At the r²SCAN+SOC level, MgSc2SnN4 in Pmm2 shows a conduction-band effective mass of 0.21 m₀. At the DFT-LDA level, Bi2 S6 Sr3 in R-3m shows a conduction-band effective mass of 0.35 m₀. At the GLLB-SC level, ordered Hg0.25Zn0.75S in P3m1 (+2% biaxial strain in the (0001) plane) shows a conduction-band effective mass of 0.16 m₀. According to vdW-DF2, Y2SSe2 in R3m has a conduction-band effective mass of 0.90 m₀. According to r²SCAN, ordered BeS0.5Te0.5 in I-42d (remark: doubtful) has a conduction-band effective mass of 0.34 m₀. At the HSE level, Be1 Ga2 Te4 in I-4 (+2% biaxial strain in the (001) plane, other dimensions held) (remark: doubtful) shows a conduction-band effective mass of 0.44 m₀. According to r²SCAN, CsOsF6 (caesium hexafluoroosmate(V)) in R-3m (+1% uniaxial strain along [1-100], other dimensions held) (remark: doubtful) has a conduction-band effective mass of 5.57 m₀. At the rSCAN level, chalcopyrite magnesium silicon diphosphide in I-42d (+1% uniaxial strain along [100]) shows a conduction-band effective mass of 0.35 m₀. According to DFT-LDA, GeH3Cl (germyl chloride) in Cmc21 has a conduction-band effective mass of 0.55 m₀. At the r²SCAN+D3(BJ) level, C10H11NTe in P-1 (at 2 GPa) shows a conduction-band effective mass of 1.67 m₀. According to r²SCAN+rVV10, GaAl5SbAs5 in Pmm2 has a conduction-band effective mass of 0.31 m₀. At the r²SCAN level, Ba2 O3 Zn1 in Immm (+2% uniaxial strain along [100]) shows a conduction-band effective mass of 0.62 m₀. At the GGA-PBEsol level, KAlSiO4 in I-4 (-0.5% biaxial strain in the (001) plane) shows a conduction-band effective mass of 0.50 m₀. According to r²SCAN, Pb5 Se7 Sn1 Zn1 in R3m has a conduction-band effective mass of 0.25 m₀. At the PBEsol+D3(BJ) level, In3GaS4 in P3m1 shows a conduction-band effective mass of 0.15 m₀. At the r²SCAN+D3(BJ) level, C5 Fe1 O5 in C2/c shows a conduction-band effective mass of 3.87 m₀. According to DFT-LDA, CH7P7O4 in Pc has a conduction-band effective mass of 2.58 m₀. According to r²SCAN, LaAgO3 in Ama2 (remark: doubtful) has a conduction-band effective mass of 2.52 m₀. At the TASK level, SnIBr2 in C2/m (remark: doubtful) shows a conduction-band effective mass of 1.90 m₀. At the rVV10 level, Cl4 Sb4 Se3 Te1 in P3m1 (-0.8% biaxial strain in the (0001) plane) shows a conduction-band effective mass of 0.22 m₀. At the GGA-PBEsol level, LiNO3 (lithium nitrate) in R-3c (+1.5% uniaxial strain along [1-100], other dimensions held) shows a conduction-band effective mass of 3.96 m₀. As measured, Ar (solid, Fm-3m) at ambient pressure has an electron mass of 0.45 m_e (from Wannier series of methyl iodide impurity, impurity absorption spectra). At the DFT-LDA level, fcc argon (at 6 GPa) shows a conduction-band effective mass of 0.43 m₀. At the r²SCAN+D3(BJ) level, Cl3 O1 P1 in Pmn21 shows a conduction-band effective mass of 1.56 m₀. At the r²SCAN+D3(BJ)-ATM level, C12H8O4S4 in C2221 (+2.4% biaxial strain in the (001) plane, other dimensions held) shows a conduction-band effective mass of 2.03 m₀. At the LAK level, As1 Rh4 Sb3 Ti4 in P-43m shows a conduction-band effective mass of 0.68 m₀. According to mTASK, C3 Y4 in I-43d (at 3 GPa) has a conduction-band effective mass of 0.23 m₀. According to r²SCAN, BiNbO4 (bismuth orthoniobate) in Cmc21 (+2% uniaxial strain along [010]) (remark: doubtful) has a conduction-band effective mass of 1.07 m₀. At the r²SCAN+D4 level, Al3 As7 Ga3 In1 in R3m (-0.75% biaxial strain in the (0001) plane) shows a conduction-band effective mass of 0.08 m₀. According to PBEsol+D3(BJ), tetragonal bismuthyl bromide has a conduction-band effective mass of 0.35 m₀. According to MN15-L, Cs2Na2HfS4 in C222 has a conduction-band effective mass of 0.57 m₀. According to revTPSS, Hg2 Mg3 S4 Se1 in I-4m2 has a conduction-band effective mass of 0.17 m₀. According to r²SCAN, Bi12 Hf1 O20 in I23 (+3.6% biaxial strain in the (001) plane) has a conduction-band effective mass of 0.58 m₀.